| Crystal | Symmetry | System | Functional | Remark | Result | observed |
|---|---|---|---|---|---|---|
| LuTlPo2 | R-3m | (11-20) surface, 13.2 Å film | r2SCAN | - | nearest-neighbor distance averaged over all atoms 3.126 Å; extent of the slab's atomic coordinates along the surface normal 11.65 Å; minimum nearest-neighbour distance 2.973 Å | - |
| KAuCl2 | C2/m | (010) surface, 14.8 Å film | r2SCAN+SOC | doubtful: it includes the strain energy of another functional's geometry | surface energy γ 0.1 J m-2 | - |
| Pb2CN2Cl2 | C2/m | - | AM05 | doubtful: it includes the strain energy of another functional's geometry | E_form -0.4 eV atom⁻¹ | - |
| Zn8S7Se | P-4m2 | In-on-Zn substitution (InZn) (site 3 of 4), 6.25% In-doped | r2SCAN | doubtful: the moment doesn't fit the electron count, so bands are partly filled on this k-mesh | total spin moment per cell 0.750 Bohr magnetons; highest spin magnetic moment among all atomic sites 0.190 Bohr magnetons | - |
| Hf3Ge2 | P4/mbm | Ca substituting for Hf (4-fold site), 1 in 18 | r2SCAN | - | unit-cell edge length a 7.152 Å; lattice parameter c 3.719 Å; mean distance between the dopant and its 4 nearest neighbours 2.835 Å; volume change per atom 1.428 % | - |
| Sr4CaCdAl14 | I-42m | - | PBEsol | - | density of electronic states g(E) within roughly 0.4 eV on either side of the Fermi level 0.358 states/eV per atom; Sr2CaAl7–Sr2CdAl7 mixing energy (P-4m2 endmembers as reference) 11.51 meV per atom | - |
| rock-salt SnTe | - | W-on-Sn substitution (WSn), 1 out of 16 | LDA | doubtful: it includes the strain energy of another functional's geometry | substitution energy 3.8 eV | - |
| Ru2Pt2NiAl5 | P4/mmm | neutral Ru vacancy defect (VRu), cell size N_atoms = 40 | r2SCAN+SOC | - | density of electronic states g(E) within roughly 0.4 eV on either side of the Fermi level 0.337 states/eV per atom | - |
| Ca2AlBiO6 | P21/c | (010) slab, slab thickness = 11.1 Å | LDA | doubtful: it includes the strain energy of another functional's geometry | surface energy γ 1.5 J m-2 | - |
| Au7Sb3 | C2/m | Bi-on-Sb substitution (BiSb) (10-fold site), 8.33% Bi-doped | HSE06 | - | density of electronic states g(E) within roughly 0.4 eV on either side of the Fermi level 0.303 states/eV per atom | - |
| SnTe3 | P4/nmm | (100) slab, slab thickness = 8.8 Å | PBEsol | doubtful: the cells may differ in a second way, such as a distortion that only some of them made, so their differences needn't come from the stated change | surface energy γ 0.3 J m-2 | - |
| Sr6Zn5Al | Cmmm | - | r2SCAN+D3(BJ)-ATM | - | E_form -0.2 eV atom⁻¹ | - |
| V2Pt | I4/mmm | (001) slab, slab thickness = 11.8 Å | r2SCAN | - | density of electronic states g(E) within roughly 0.2 eV on either side of the Fermi level 1.373 states/eV per atom | - |
| Mg8YAg4 | C2/m | Li-on-Mg substitution (LiMg) (12-fold site), 1 out of 16 | r2SCAN | - | density of electronic states g(E) within roughly 0.4 eV on either side of the Fermi level 0.471 states/eV per atom | - |
| ZrSn2S6 | P-31m | - | PET-OMAD-S+D3(BJ) (machine-learned potential) | - | single-crystal elastic constant C44 15.33 GPa; Hill-averaged Poisson ratio 0.256 | - |
| Ti3Ni3GeSi2 | P-62m | (10-10) slab, slab thickness = 5.3 Å | HSE06 | - | computed band-gap energy 0.0 eV | - |
| VMoRu | P4/nmm | (100) surface, 6.0 Å film | PET-OMat-S (machine-learned potential) | - | surface energy γ 2.8 J m-2 | - |
| BaSnF6 | Fm-3m | neutral F vacancy, 32-atom cell | AM05 | - | total spin moment per cell 1 Bohr magnetons; highest spin magnetic moment among all atomic sites 0.532 Bohr magnetons | - |
| MoSi2-type Ti2Pd | I4/mmm | vanadium-on-Pd substitution, 1 out of 9 | r2SCAN | - | substitution energy 1.5 eV | - |
| V4SbSe8 | I-4m2 | - | PBEsol | - | density of electronic states g(E) within roughly 0.4 eV on either side of the Fermi level 0.619 states/eV per atom; electron spin polarization in an energy window around E_F -9.92 %; highest spin magnetic moment among all atomic sites 0.855 Bohr magnetons | - |
| KC | I41/acd | P substituting for C, 1 in 16 | r2SCAN | - | total spin moment per cell 1 Bohr magnetons; highest spin magnetic moment among all atomic sites 0.241 Bohr magnetons | - |
| Y2Rh3Ge | R-3m | - | HISS | - | density of electronic states g(E) within roughly 0.4 eV on either side of the Fermi level 0.382 states/eV per atom | - |
| In5Al2As4Sb3 | Cm | neutral Al vacancy defect (VAl) (next to 3 As and 1 Sb), cell size N_atoms = 28 | HSE06 | - | computed E_gap (HOMO-LUMO) 0.000 eV | - |
| L12 TaCo3 | - | Si-on-Co substitution (SiCo), 1 out of 24 | PET-OMat-S (machine-learned potential) | - | substitution energy -0.8 eV | - |
| Ga3Al2SbN3As3 | P31m | (10-10) slab, slab thickness = 15.4 Å | r2SCAN | - | surface energy γ -0.7 J m-2 | - |
| Mn4Fe2PtNi3 | P4mm | (110) slab, slab thickness = 6.0 Å | PBEsol | doubtful | highest spin magnetic moment among all atomic sites 3.633 Bohr magnetons | - |
| orthorhombic LaTiO3 | Pnma | (100) surface, 11.2 Å film | HISS | - | work function 3.0 eV | - |
| Zr5AgIn4 | P4/mmm | Cd substituting for In (site 1 of 2), 1 in 16 | r2SCAN | - | density of electronic states g(E) within roughly 0.4 eV on either side of the Fermi level 0.643 states/eV per atom | - |
| stannite Cu2HgGeS4 | I-42m | (100) slab, slab thickness = 8.2 Å | HSE12 | - | computed band-gap energy 0.0 eV | bulk Cu2HgGeS4 (high-temperature orthorhombic, Pmn21): band gap 1.6 eV |
| CsRu2AsP | Cmcm | - | r2SCAN | - | bulk modulus 51 GPa | - |
| PtPd8 | I4/mmm | (001) slab, slab thickness = 5.8 Å | r2SCAN | doubtful | density of electronic states g(E) within roughly 0.2 eV on either side of the Fermi level 2.194 states/eV per atom | - |
| Zr4RuPd | P4/mmm | neutral Zr vacancy (13-fold site), 24-atom cell, from the pure elements | GAM | - | formation energy E_f 5.0 eV | - |